r2SCAN meta-GGA predicts that Au2AsPO8 (C2) has a volume per atom of 14.7 Å³/atom.
r2SCAN meta-GGA predicts that Cu3Nb2O8 (P-1) (remark: not the ground state) has a volume per atom of 11.5 Å³/atom.